Relaxed structures from a DFT study of interstitial Ru in Ge4Se3S (P-1)

They can include metastable forms and reference structures, such as a clean host or a free molecule. Learned potentials proposed many of the starting structures, and made any amorphous part.

A periodic cell (Ge32RuS8Se24), relaxed in r2SCAN+rVV10 with forces of up to 0.14 eV/Å left:
65
Lattice="-11.7588 0.0165 -0.0215 3.5389 -2.9523 -10.8487 -3.7098 -11.5476 0.0072" pbc="T T T"
Ge -7.004 -7.614 -9.616
Ge -5.84 -13.465 -9.483
Ge -1.197 -7.619 -9.517
Ge -11.701 -13.453 -9.423
Ge -9.276 -10.568 -9.437
Ge -3.381 -10.501 -9.397
Ge -4.536 -4.778 -9.371
Ge 1.322 -4.792 -9.411
Se -5.881 -10.921 -9.27
Se -9.494 -8.019 -9.33
Se -8.352 -13.775 -9.152
Se -7.057 -5.13 -9.225
Se -1.209 -5.11 -9.16
Se -2.461 -13.816 -9.128
Se -0.013 -10.926 -9.146
Se -3.66 -7.994 -9.07
S -2.919 -10.905 -7.009
S -8.768 -10.827 -7.043
Se -6.602 -8.062 -7.037
Se -0.671 -7.98 -7.004
S -9.975 -5.187 -7.044
S -4.122 -5.075 -6.969
Se -1.735 -2.191 -6.982
Ge -9.996 -7.555 -6.917
Se -7.621 -2.214 -6.924
Ge -6.366 -10.573 -6.78
Ge -12.306 -10.527 -6.685
Ge -8.808 -13.291 -6.616
Ge -2.926 -13.307 -6.634
Ge -7.584 -4.802 -6.646
Ge -1.725 -4.724 -6.635
Ge -4.104 -7.469 -6.454
Ru -8.533 -8.695 -5.468
Ge -8.122 -6.598 -4.414
Ge -5.368 -4.023 -4.17
Ge -12.819 -12.591 -4.058
Ge -6.89 -12.568 -4.06
Ge -2.082 -6.899 -4.066
Ge 0.325 -3.863 -4.08
Ge -4.392 -9.699 -4.045
Ge -9.893 -9.78 -3.89
Se -5.481 -6.539 -3.886
Se -10.227 -12.2 -3.793
Se -4.342 -12.226 -3.793
S -7.332 -9.92 -3.775
S -1.903 -9.316 -3.763
Se -11.368 -6.373 -3.824
S -3.034 -3.645 -3.783
S -9.041 -3.43 -3.781
Se -8.379 -6.435 -1.789
Se -6.015 -3.589 -1.675
Se -10.654 -9.326 -1.631
Se -2.506 -6.469 -1.594
Se -11.915 -3.531 -1.615
Se -9.463 -0.603 -1.577
Ge -13.264 -9.614 -1.452
Se -4.732 -9.365 -1.526
Ge -8.532 -3.916 -1.451
Se -3.508 -0.788 -1.501
Ge -7.267 -9.75 -1.39
Ge -10.815 -6.771 -1.368
Ge -4.993 -6.828 -1.36
Ge -2.699 -3.917 -1.443
Ge -0.218 -1.019 -1.28
Ge -6.027 -1.095 -1.246

A periodic cell (Ge32RuS8Se24, atomic moments summing to 1.4 μB), relaxed in r2SCAN+rVV10 with forces of up to 0.14 eV/Å left:
65
Lattice="-11.7588 0.0165 -0.0215 3.5389 -2.9523 -10.8487 -3.7098 -11.5476 0.0072" pbc="T T T"
Ge -7 -7.616 -9.596
Ge -5.859 -13.469 -9.508
Ge -1.177 -7.612 -9.512
Ge -11.705 -13.45 -9.436
Ge -9.272 -10.562 -9.394
Ge -3.331 -10.516 -9.379
Ge 1.309 -4.775 -9.415
Ge -4.53 -4.738 -9.353
Se -5.842 -10.925 -9.309
Se -9.497 -8.021 -9.32
Se -7.053 -5.117 -9.16
Se -8.364 -13.751 -9.098
Se -2.468 -13.806 -9.128
Se 0.007 -10.935 -9.079
Se -3.635 -7.999 -9.086
Se -1.21 -5.112 -9.134
S -2.948 -10.902 -6.991
S -8.713 -10.779 -6.971
Se -6.582 -8.058 -7.04
Se -0.66 -7.96 -6.987
S -9.983 -5.192 -7.039
S -4.125 -5.065 -6.965
Se -1.737 -2.171 -6.999
Ge -9.972 -7.554 -6.907
Se -7.614 -2.247 -6.927
Ge -6.3 -10.572 -6.815
Ge -2.933 -13.309 -6.619
Ge -12.343 -10.475 -6.607
Ge -7.606 -4.799 -6.65
Ge -1.735 -4.697 -6.611
Ge -8.813 -13.275 -6.519
Ge -4.092 -7.478 -6.493
Ru -8.562 -8.778 -5.431
Ge -10.405 -9.684 -4.191
Ge -7.984 -6.768 -4.237
Ge -5.37 -3.974 -4.151
Ge -4.474 -9.68 -4.073
Ge -2.065 -6.948 -4.06
Ge 0.335 -3.891 -4.061
Ge -9.039 -1.094 -4.093
Ge -6.916 -12.469 -4.045
S -7.153 -9.886 -3.874
Se -5.47 -6.525 -3.859
Se -10.223 -12.203 -3.834
Se -4.358 -12.221 -3.822
S -1.867 -9.339 -3.752
Se -11.35 -6.403 -3.825
S -3.043 -3.661 -3.789
S -9.013 -3.504 -3.794
Se -8.373 -6.455 -1.766
Se -10.64 -9.317 -1.718
Se -6.012 -3.559 -1.664
Se -2.501 -6.497 -1.583
Se -11.915 -3.509 -1.608
Se -9.442 -0.649 -1.599
Ge -7.316 -9.736 -1.51
Se -4.753 -9.373 -1.526
Ge -8.52 -3.907 -1.461
Ge -2.699 -3.925 -1.463
Se -3.536 -0.769 -1.508
Ge -13.207 -9.636 -1.445
Ge -10.845 -6.812 -1.355
Ge -4.979 -6.865 -1.301
Ge -6.061 -1.043 -1.302
Ge -0.209 -0.986 -1.322

A periodic cell (Ge32RuS8Se24), relaxed in r2SCAN+rVV10 with forces of up to 0.16 eV/Å left:
65
Lattice="-11.7588 0.0165 -0.0215 3.5389 -2.9523 -10.8487 -3.7098 -11.5476 0.0072" pbc="T T T"
Ge -11.791 -13.457 -9.565
Ge -5.894 -13.52 -9.599
Ge 1.264 -4.781 -9.641
Ge -3.453 -10.622 -9.511
Ge -6.929 -7.726 -9.471
Ge -9.3 -10.605 -9.444
Ge -1.032 -7.794 -9.427
Ge -4.678 -4.758 -9.358
Se -2.553 -13.818 -9.255
Se -5.965 -10.963 -9.266
Se -1.304 -5.268 -9.267
Se -8.412 -13.835 -9.23
Se -0.063 -10.952 -9.211
Se -9.42 -8.072 -9.234
Se -3.543 -8.06 -9.208
Se -7.093 -5.155 -9.196
S -10.032 -5.155 -7.208
S -8.846 -10.961 -7.058
S -2.983 -10.964 -7.096
S -4.138 -5.159 -7.06
Se -0.615 -8.051 -6.953
Se -6.517 -8.044 -6.982
Se -1.771 -2.263 -7.042
Se -7.662 -2.224 -7.048
Ge -8.838 -13.355 -6.692
Ge -2.957 -13.371 -6.719
Ge -12.36 -10.594 -6.735
Ge -6.443 -10.614 -6.749
Ge -4.017 -7.59 -6.702
Ge -9.871 -7.541 -6.747
Ge -7.687 -4.759 -6.723
Ge -1.764 -4.782 -6.722
Ge -12.628 -12.581 -4.191
Ge -5.353 -4.05 -4.181
Ge -4.382 -9.774 -4.09
Ge -10.224 -9.726 -4.086
Ge -7.906 -6.922 -4.113
Ge -2.072 -6.825 -4.105
Ge -11.14 -3.864 -4.072
Ge -3.102 -1.162 -4.132
Se -5.357 -6.631 -3.877
Se -11.267 -6.41 -3.895
S -2.931 -3.595 -3.934
Se -4.296 -12.374 -3.845
S -1.998 -9.25 -3.826
S -8.696 -3.465 -3.843
Se -10.196 -12.269 -3.702
S -7.857 -9.314 -3.718
Se -13.181 -11.982 -1.711
Se -4.824 -9.471 -1.637
Se -10.804 -9.223 -1.646
Se -2.476 -6.36 -1.605
Se -8.392 -6.24 -1.616
Se -5.289 -4.028 -1.632
Se -3.664 -0.735 -1.633
Ge -13.342 -9.487 -1.484
Ge -2.763 -3.804 -1.526
Ge -8.573 -3.711 -1.506
Se -11.167 -3.57 -1.511
Ge -7.325 -9.788 -1.365
Ge -10.893 -6.716 -1.395
Ge -4.986 -6.787 -1.325
Ge -0.108 -1.068 -1.346
Ge -6.329 -0.827 -1.071
Ru -6.815 -2.921 -0.06

A periodic cell (Ge32RuS8Se24, charge +1, atomic moments summing to 0.7 μB), relaxed in r2SCAN+rVV10 with forces of up to 0.14 eV/Å left:
65
Lattice="-11.7588 0.0165 -0.0215 3.5389 -2.9523 -10.8487 -3.7098 -11.5476 0.0072" pbc="T T T"
Ge -7.02 -7.611 -9.619
Ge -5.845 -13.462 -9.481
Ge -1.207 -7.612 -9.521
Ge -11.704 -13.465 -9.441
Ge -9.279 -10.549 -9.414
Ge -3.358 -10.502 -9.376
Se -9.511 -8.006 -9.351
Ge 1.29 -4.773 -9.439
Se -5.863 -10.918 -9.287
Ge -4.544 -4.744 -9.347
Se -7.073 -5.119 -9.162
Se -1.233 -5.107 -9.159
Se -2.469 -13.801 -9.137
Se -8.36 -13.742 -9.117
Se -0.007 -10.942 -9.134
Se -3.664 -7.989 -9.067
Se -6.6 -8.067 -7.061
S -10.015 -5.181 -7.062
S -2.912 -10.905 -7
S -8.725 -10.774 -7.008
Se -0.679 -7.975 -7.006
Ge -10.016 -7.536 -6.952
S -4.134 -5.056 -6.962
Se -1.734 -2.18 -6.981
Se -7.627 -2.246 -6.927
Ge -6.309 -10.578 -6.8
Ge -12.302 -10.519 -6.68
Ge -7.636 -4.794 -6.668
Ge -8.812 -13.283 -6.57
Ge -2.926 -13.314 -6.637
Ge -1.73 -4.711 -6.635
Ge -4.108 -7.451 -6.471
Ru -8.549 -8.685 -5.516
Ge -7.985 -6.703 -4.309
Ge -5.378 -3.967 -4.16
Ge -12.808 -12.609 -4.073
Ge -6.878 -12.599 -4.061
Ge -4.362 -9.707 -4.055
Ge -2.077 -6.91 -4.077
Ge 0.321 -3.873 -4.071
Ge -9.882 -9.8 -3.905
Se -5.476 -6.511 -3.888
Se -10.223 -12.213 -3.806
Se -4.335 -12.233 -3.797
S -7.381 -9.927 -3.773
S -1.898 -9.329 -3.772
Se -11.372 -6.386 -3.837
S -3.043 -3.649 -3.779
S -9.03 -3.468 -3.786
Se -8.378 -6.433 -1.814
Se -6.014 -3.58 -1.665
Se -10.652 -9.332 -1.647
Se -2.518 -6.475 -1.601
Se -11.915 -3.532 -1.607
Se -9.454 -0.629 -1.583
Ge -13.253 -9.635 -1.458
Se -4.736 -9.37 -1.536
Ge -8.527 -3.896 -1.457
Se -3.507 -0.788 -1.504
Ge -7.263 -9.756 -1.375
Ge -10.838 -6.785 -1.394
Ge -2.7 -3.918 -1.433
Ge -4.993 -6.846 -1.32
Ge -0.216 -1.017 -1.289
Ge -6.024 -1.081 -1.246

A periodic cell (Ge32RuS8Se24, charge -1, atomic moments summing to 0.7 μB), relaxed in r2SCAN+rVV10 with forces of up to 0.17 eV/Å left:
65
Lattice="-11.7588 0.0165 -0.0215 3.5389 -2.9523 -10.8487 -3.7098 -11.5476 0.0072" pbc="T T T"
Ge -6.966 -7.626 -9.603
Ge -5.852 -13.455 -9.506
Ge -1.164 -7.622 -9.508
Ge -11.696 -13.458 -9.426
Ge -9.272 -10.595 -9.419
Ge -3.375 -10.508 -9.393
Ge -4.523 -4.77 -9.372
Ge 1.334 -4.803 -9.404
Se -5.885 -10.914 -9.27
Se -9.462 -8.04 -9.303
Se -7.043 -5.141 -9.21
Se -8.355 -13.775 -9.138
Se -2.455 -13.831 -9.118
Se -0.003 -10.937 -9.107
Se -3.62 -8.003 -9.066
Se -1.187 -5.116 -9.142
S -2.925 -10.906 -7.003
S -8.771 -10.843 -7.013
Se -6.577 -8.04 -7.03
Se -0.652 -7.989 -6.988
S -9.942 -5.216 -7.035
S -4.106 -5.072 -6.972
Se -1.734 -2.188 -6.998
Ge -9.957 -7.587 -6.886
Se -7.622 -2.237 -6.927
Ge -6.383 -10.553 -6.755
Ge -8.815 -13.307 -6.562
Ge -2.929 -13.305 -6.62
Ge -12.312 -10.505 -6.621
Ge -7.564 -4.822 -6.621
Ge -1.718 -4.712 -6.614
Ge -4.089 -7.469 -6.429
Ru -8.528 -8.786 -5.408
Ge -8.131 -6.672 -4.377
Ge -10.395 -9.637 -4.202
Ge -5.359 -4.004 -4.15
Ge -12.75 -12.63 -4.069
Ge -6.929 -12.416 -4.053
Ge 0.347 -3.873 -4.077
Ge -4.519 -9.653 -4.049
Ge -2.066 -6.942 -4.045
Se -5.479 -6.532 -3.876
Se -10.229 -12.191 -3.833
Se -4.37 -12.191 -3.814
S -7.158 -9.879 -3.835
Se -11.345 -6.375 -3.806
S -3.039 -3.648 -3.798
S -9.02 -3.475 -3.781
S -1.885 -9.315 -3.727
Se -8.351 -6.46 -1.758
Se -10.64 -9.331 -1.701
Se -6.008 -3.581 -1.663
Se -2.49 -6.472 -1.58
Se -11.91 -3.512 -1.625
Se -9.456 -0.62 -1.595
Ge -7.331 -9.724 -1.473
Se -4.764 -9.358 -1.509
Ge -2.696 -3.91 -1.48
Se -3.552 -0.763 -1.508
Ge -13.206 -9.611 -1.428
Ge -4.979 -6.831 -1.354
Ge -8.515 -3.938 -1.449
Ge -10.794 -6.824 -1.335
Ge -6.075 -1.059 -1.323
Ge -0.214 -0.99 -1.322

A periodic cell (Ge32RuS8Se24, charge +2), relaxed in r2SCAN+rVV10:
65
Lattice="-11.7588 0.0165 -0.0215 3.5389 -2.9523 -10.8487 -3.7098 -11.5476 0.0072" pbc="T T T"
Ge -0.307 -13.223 -9.984
Ge -6.1 -13.447 -9.47
Ge -6.917 -7.72 -9.461
Ge -1.019 -7.613 -9.464
Ge 1.254 -4.731 -9.462
Ge -9.286 -10.657 -9.403
Ge -3.4 -10.634 -9.403
Ge -4.572 -4.865 -9.424
Se -2.771 -13.752 -9.321
Se -0.104 -10.772 -9.297
Se -8.663 -13.871 -9.249
Se -5.964 -10.907 -9.224
Se -9.383 -8.123 -9.178
Se -3.512 -8.097 -9.219
Se -7.087 -5.146 -9.219
Se -1.212 -5.062 -9.124
Se -8.215 -1.967 -7.236
S -4.115 -5.301 -7.065
S -8.803 -11.122 -6.992
S -2.915 -10.947 -7.026
Se -6.492 -8.016 -6.99
Se -0.592 -7.928 -6.979
S -9.882 -5.142 -7.035
Ge -7.671 -4.417 -6.952
Se -2.389 -2.186 -6.898
Ge -2.706 -13.354 -6.764
Ge -12.305 -10.487 -6.787
Ge -4.955 -1.967 -6.802
Ge -6.423 -10.574 -6.728
Ge -3.961 -7.674 -6.739
Ge -9.832 -7.579 -6.692
Ge -1.854 -4.699 -6.642
Ru -6.727 -2.855 -5.36
Ge -11.164 -4.027 -4.352
Ge -10.175 -9.717 -4.269
Ge -4.362 -9.771 -4.155
Ge -1.991 -6.94 -4.166
Ge -12.796 -12.603 -4.062
Ge -7.868 -6.881 -4.142
Ge -3.165 -1.124 -4.051
Se -11.197 -6.548 -3.892
Ge -5.298 -4.036 -3.915
S -8.673 -3.445 -3.883
Se -10.291 -12.341 -3.846
Se -4.375 -12.299 -3.845
S -1.985 -9.372 -3.83
S -7.821 -9.302 -3.824
Se -5.308 -6.494 -3.801
S -3.015 -3.578 -3.739
Se -11.698 -3.617 -1.79
Se -10.771 -9.396 -1.742
Se -8.298 -6.446 -1.652
Se -4.928 -9.333 -1.618
Se -2.375 -6.489 -1.639
Se -9.509 -0.648 -1.609
Se -3.612 -0.647 -1.589
Ge -13.304 -9.646 -1.494
Se -5.872 -3.612 -1.522
Ge -7.487 -9.634 -1.424
Ge -10.81 -6.852 -1.377
Ge -2.426 -3.98 -1.375
Ge -8.389 -3.922 -1.434
Ge -0.223 -1.133 -1.372
Ge -4.889 -6.799 -1.271
Ge -6.07 -1.095 -1.295

A periodic cell (Ge32RuS8Se24, charge +2), relaxed in r2SCAN+rVV10:
65
Lattice="-11.7588 0.0165 -0.0215 3.5389 -2.9523 -10.8487 -3.7098 -11.5476 0.0072" pbc="T T T"
Ru -3.364 -5.894 -10.838
Ge -5.921 -13.488 -9.553
Ge -11.828 -13.428 -9.574
Ge -3.512 -10.58 -9.609
Ge 1.227 -4.745 -9.632
Ge -9.333 -10.588 -9.47
Ge -6.943 -7.726 -9.479
Ge -0.995 -7.775 -9.439
Se -8.47 -13.815 -9.266
Se -2.6 -13.781 -9.285
Se -6.007 -10.954 -9.285
Se -9.432 -8.054 -9.264
Se -3.526 -7.956 -9.275
Se -1.351 -5.243 -9.274
Ge -4.741 -4.708 -9.343
Se -0.102 -10.925 -9.24
Se -7.132 -5.152 -9.227
S -3.041 -10.882 -7.194
S -10.065 -5.136 -7.222
S -8.885 -10.95 -7.085
S -4.177 -5.133 -7.056
Se -7.71 -2.21 -7.059
Se -1.824 -2.227 -7.056
Se -6.539 -8.031 -7.002
Se -0.622 -8.033 -6.972
Ge -8.88 -13.347 -6.755
Ge -2.997 -13.294 -6.778
Ge -6.484 -10.6 -6.764
Ge -0.652 -10.588 -6.756
Ge -9.879 -7.528 -6.785
Ge -7.726 -4.736 -6.758
Ge -4.049 -7.558 -6.732
Ge -1.789 -4.779 -6.746
Ge -5.321 -4.112 -4.373
Ge -3.073 -1.211 -4.261
Ge -12.713 -12.636 -4.176
Ge -4.407 -9.775 -4.123
Ge -10.264 -9.665 -4.095
Ge -7.936 -6.877 -4.144
Ge -2.054 -6.869 -4.135
Ge -11.129 -3.94 -4.084
S -2.912 -3.623 -3.964
Se -5.366 -6.638 -3.92
Se -11.251 -6.496 -3.867
Se -4.319 -12.362 -3.826
Se -10.207 -12.283 -3.849
S -7.902 -9.27 -3.763
S -2.029 -9.286 -3.832
S -8.694 -3.499 -3.796
Se -5.333 -3.882 -1.758
Se -3.656 -0.657 -1.664
Se -9.472 -0.505 -1.706
Se -10.799 -9.356 -1.642
Se -4.915 -9.445 -1.648
Se -2.492 -6.39 -1.629
Se -8.401 -6.281 -1.6
Ge -5.978 -1.382 -1.562
Ge -13.359 -9.565 -1.49
Ge -2.738 -3.866 -1.546
Ge -8.659 -3.793 -1.462
Se -11.24 -3.63 -1.527
Ge -7.445 -9.661 -1.403
Ge -4.981 -6.871 -1.386
Ge -10.894 -6.822 -1.351
Ge -0.098 -1.134 -1.325

A periodic cell (Ge72RuS18Se54, charge +2), relaxed in r2SCAN+rVV10:
145
Lattice="7.2487 8.5952 -10.8559 7.1351 8.7137 10.8612 10.3895 -8.62 10.8881" pbc="T T T"
S 5.472 6.398 -7.034
Ge 7.851 6.774 -6.705
Ge 7.524 4.64 -4.122
Ge 10.021 7.562 -4.12
Ge 12.357 10.391 -4.097
Se 10.058 5.014 -3.833
S 12.404 7.955 -3.796
Se 9.034 10.803 -3.806
Se 10.58 2.089 -1.733
Se 4.674 2.186 -1.629
Se 12.979 5.05 -1.638
Se 7.078 5.112 -1.633
Se 9.469 7.923 -1.626
Se 11.951 10.804 -1.585
Ge 2.143 1.871 -1.422
Ge 8.035 1.892 -1.43
Ge 13.88 1.874 -1.402
Ge 12.78 7.6 -1.428
Ge 6.929 7.651 -1.438
Ge 10.492 4.613 -1.344
Ge 4.579 4.721 -1.333
Ge 9.446 10.441 -1.275
Ge 11.813 13.335 -1.302
Ge 16.453 7.016 0.97
Ge 10.658 6.854 1.315
Ge 17.774 0.997 1.44
Ge 6.038 1.062 1.382
Ge 11.921 1.066 1.433
Ge 8.372 3.934 1.428
Ge 14.261 3.961 1.438
Ge 13.289 9.696 1.447
Ge 15.624 12.653 1.351
Se 13.953 6.504 1.527
Se 3.546 0.617 1.595
Se 8.095 6.475 1.598
Se 10.743 9.395 1.629
Se 16.606 9.497 1.554
Se 13.129 12.232 1.65
Se 9.42 0.669 1.652
Se 15.279 0.667 1.676
Se 5.868 3.601 1.679
Se 11.784 3.6 1.742
Se 17.646 3.581 1.668
Se 15.507 15.189 1.662
Se 16.538 6.767 3.686
S 4.115 -2.244 3.81
S 9.986 -2.232 3.848
S 2.971 3.396 3.752
S 8.824 3.524 3.81
S 13.747 9.33 3.819
Se 16.032 12.312 3.845
Se 6.433 0.702 3.877
Se 12.351 0.724 3.917
Se 18.198 0.711 3.918
S 14.841 3.561 3.859
Ge 17.052 4.299 3.928
Se 10.913 6.571 3.854
S 7.949 9.257 3.859
Se 10.177 12.29 3.897
Ge 6.494 -1.858 4.144
Ge 3.104 1.015 4.072
Ge 8.954 1.105 4.129
Ge 8.279 6.862 4.111
Ge 13.897 6.92 4.059
Ge 10.3 9.748 4.141
Ge 16.117 9.737 4.075
Ge 12.367 -1.842 4.202
Ge 14.888 1.078 4.164
Ge 5.25 3.945 4.167
Ge 11.132 4.04 4.215
Ge 12.696 12.695 4.152
Ge 18.539 12.659 4.169
Ru 18.022 5.831 5.535
Ge 13.555 4.723 6.583
Ge 18.305 10.52 6.617
Ge 6.176 -3.969 6.724
Ge 8.659 -1.012 6.733
Ge 10.985 1.812 6.715
Ge 7.538 4.776 6.742
Ge 12.322 10.563 6.748
Ge 12.044 -3.977 6.766
Ge 14.505 -0.993 6.783
Ge 16.85 1.844 6.8
Ge 9.834 7.6 6.796
Ge 21.599 7.589 6.891
Ge 15.682 7.701 6.857
Se 8.698 -3.553 7.019
Se 7.63 2.218 7.019
Se 13.534 2.202 7.013
Ge 19.434 4.645 6.994
S 16.071 5.293 7.016
Se 18.207 7.896 7.032
Se 12.347 8.005 7.017
Se 14.564 -3.549 7.062
S 11.032 -0.625 7.052
S 16.896 -0.575 7.088
S 9.925 5.172 7.071
S 14.713 10.933 7.069
S 20.646 10.894 7.064
S 21.714 5.115 7.196
Se 13.01 5.108 9.093
Se 10.572 2.246 9.211
Se 7.055 5.131 9.246
Se 9.168 -6.416 9.259
Se 11.591 -3.508 9.253
Se 8.082 -0.631 9.252
Se 13.97 -0.629 9.268
Se 16.424 2.271 9.279
Se 9.388 8.037 9.256
Se 15.246 8.063 9.315
Ge 11.442 -0.961 9.414
Ge 10.485 4.773 9.409
Ge 16.338 4.806 9.44
Se 18.857 5.08 9.385
Se 21.175 8.026 9.35
Ge 9.085 -3.882 9.506
Ge 8.049 1.929 9.521
Ge 13.901 1.928 9.533
Ge 12.753 7.622 9.504
Ge 6.889 7.67 9.53
Ge 18.694 7.613 9.598
Ge 12.929 -4.753 12.286
Ge 15.167 -1.81 12.333
Ge 11.93 1.01 12.342
Ge 14.298 3.964 12.274
Ge 20.146 3.983 12.301
Ge 10.806 6.804 12.291
Ge 16.694 6.837 12.343
Ge 22.549 6.838 12.349
Ge 17.834 1.012 12.385
Se 12.584 -2.213 12.483
Se 14.16 6.507 12.53
Se 15.271 0.725 12.562
Se 11.808 3.532 12.553
Se 17.65 3.558 12.581
Se 20.023 6.527 12.578
S 12.408 0.523 14.749
Se 14.677 3.628 14.766
Se 15.117 -2.134 14.894
Ge 12.543 -1.869 14.931
Ge 14.781 1.072 15.039
Ge 17.201 4.055 15.057
Ge 16.85 1.929 17.632
Se 16.855 -0.632 17.924
S 19.234 2.306 17.967

A periodic cell (Ge32RuS8Se24, charge +1, atomic moments summing to 0.8 μB), relaxed in r2SCAN+rVV10:
65
Lattice="-11.7588 0.0165 -0.0215 3.5389 -2.9523 -10.8487 -3.7098 -11.5476 0.0072" pbc="T T T"
Ge -5.713 -13.551 -9.631
Ge -6.959 -7.717 -9.576
Ge -11.783 -13.478 -9.539
Ge -3.469 -10.585 -9.472
Ge -1.045 -7.747 -9.501
Ge -9.339 -10.579 -9.414
Ge 1.326 -4.796 -9.435
Se -2.715 -13.815 -9.267
Se -5.98 -11.013 -9.296
Se -9.464 -7.99 -9.255
Se -3.575 -8.034 -9.263
Se -7.004 -5.167 -9.277
Ge -4.66 -4.441 -9.316
Se -9.008 -13.52 -9.171
Se -0.106 -10.966 -9.245
Se -1.127 -5.249 -9.212
S -3.057 -10.935 -7.092
Se -6.534 -8.029 -7.076
S -9.964 -5.141 -7.078
S -4.107 -5.114 -7.145
Se -1.938 -2.269 -7.109
S -8.917 -10.807 -7.017
Se -0.655 -8.063 -7.005
Se -7.807 -2.215 -6.98
Ge -3.083 -13.369 -6.8
Ge -6.495 -10.564 -6.778
Ge -0.654 -10.612 -6.76
Ge -9.891 -7.572 -6.771
Ge -4.038 -7.579 -6.81
Ge -1.712 -4.773 -6.756
Ge -7.618 -4.736 -6.713
Ge -8.934 -13.223 -6.61
Ge -10.267 -9.781 -4.21
Ge -5.422 -4.005 -4.184
Ge -8.979 -1.218 -4.248
Ge -3.054 -1.227 -4.187
Ge -4.46 -9.784 -4.147
Ge -7.962 -6.926 -4.148
Ge -2.06 -6.934 -4.146
Ge -11.321 -4.055 -4.149
Se -10.166 -12.326 -3.959
S -2.085 -9.356 -3.868
Se -5.42 -6.528 -3.864
Se -4.295 -12.315 -3.78
S -7.914 -9.357 -3.816
Se -11.288 -6.596 -3.755
S -8.92 -3.634 -3.836
S -3.03 -3.627 -3.825
Se -10.891 -9.484 -1.669
Se -11.816 -3.642 -1.65
Se -5.941 -3.637 -1.68
Se -3.535 -0.724 -1.678
Se -9.385 -0.642 -1.7
Se -4.975 -9.387 -1.647
Se -8.363 -6.459 -1.63
Se -2.511 -6.498 -1.642
Ge -13.427 -9.667 -1.541
Ge -7.478 -9.717 -1.454
Ge -8.507 -3.914 -1.462
Ge -5.935 -1.192 -1.546
Ge -2.593 -3.97 -1.428
Ge -5.017 -6.855 -1.34
Ge -10.838 -6.893 -1.197
Ge -0.131 -1.145 -1.244
Ru -11.031 -11.513 -0.103

A periodic cell (Ge32RuS8Se24, charge +1, atomic moments summing to 0.8 μB), relaxed in r2SCAN+rVV10:
65
Lattice="-11.7588 0.0165 -0.0215 3.5389 -2.9523 -10.8487 -3.7098 -11.5476 0.0072" pbc="T T T"
Ge -3.261 -10.667 -9.565
Ge -11.756 -13.383 -9.536
Ge -6.958 -7.652 -9.5
Ge -1.086 -7.654 -9.545
Ge -4.485 -4.824 -9.47
Ge -9.298 -10.617 -9.405
Ge 1.424 -4.872 -9.409
Ge -5.967 -13.073 -9.325
Se -0.297 -10.882 -9.26
Se -9.458 -8.076 -9.269
Se -3.578 -8.126 -9.286
Se -2.43 -13.92 -9.199
Se -8.298 -13.819 -9.236
Se -7.014 -5.065 -9.241
Se -1.132 -5.111 -9.245
Se -6.548 -10.591 -9.125
S -3.148 -10.968 -7.161
S -9.916 -5.185 -7.068
S -4.038 -5.181 -7.106
S -9.015 -10.873 -6.97
Se -0.689 -7.987 -7.035
Se -6.572 -7.857 -6.963
Se -7.603 -2.175 -7.034
Se -1.722 -2.183 -7.034
Ge -0.741 -10.554 -6.792
Ge -9.898 -7.605 -6.778
Ge -4.006 -7.592 -6.772
Ge -1.669 -4.789 -6.788
Ge -7.529 -4.741 -6.765
Ge -8.84 -13.275 -6.665
Ge -2.914 -13.343 -6.732
Ge -6.599 -10.397 -6.554
Ge -4.289 -9.762 -4.171
Ge -10.207 -9.737 -4.191
Ge -7.898 -6.954 -4.198
Ge -3.089 -1.164 -4.155
Ge -2.085 -6.951 -4.142
Ge -11.307 -3.919 -4.141
Ge -5.473 -3.919 -4.128
Ge -8.969 -1.211 -4.122
S -7.807 -9.374 -3.875
Se -11.338 -6.468 -3.916
Se -10.149 -12.279 -3.838
Se -4.266 -12.287 -3.843
Se -5.415 -6.477 -3.84
S -3.071 -3.561 -3.809
S -1.943 -9.356 -3.748
S -8.92 -3.622 -3.701
Se -4.832 -9.368 -1.667
Se -10.683 -9.291 -1.668
Se -11.858 -3.576 -1.658
Ge -7.248 -9.791 -1.575
Se -8.443 -6.545 -1.649
Se -2.53 -6.449 -1.641
Se -5.952 -3.553 -1.613
Se -9.388 -0.689 -1.626
Se -3.507 -0.692 -1.643
Ge -13.232 -9.714 -1.362
Ge -10.96 -6.769 -1.435
Ge -2.624 -3.914 -1.423
Ge -5.013 -6.82 -1.347
Ge -8.455 -3.94 -1.286
Ge -0.143 -1.07 -1.321
Ge -6.05 -1.015 -1.34
Ru -8.593 -8.587 -0.074
